HSE06 gives ScZrZn6 in P-6m2 (on the lattice of YZrZn6) a calculated band gap of 0.00 eV.
evGW0@PBEsol gives ordered In0.5Al0.5BP2 in No. 25 a calculated band gap of 1.00 eV.